Within r2SCAN ΔSCF, an In atom (with a share of the trapped electrons; neighbours O at 2.12, 2.16, 2.29 and 2.34 Å; nearest metal In at 2.75 Å; 3.36 Å from the defect) at interstitial H (charge -1; as a hydroxyl; nearest metals Zn at 2.4 Å, Ga at 2.4 Å, Zn at 2.5 Å, In at 2.7 Å and In at 2.8 Å) in non-crystalline InGaZnO4 (remark: not checked against measurements; a learned potential made the glass; metals trap two of the electrons, and in HSE06 such forms are almost never as stable as charge +1; without the cell's charged background, about 0.2 eV higher per unit of positive charge) is found to have an In 3d core-level shift (CLS) from the mean In binding energy in the pristine film of -0.42 eV.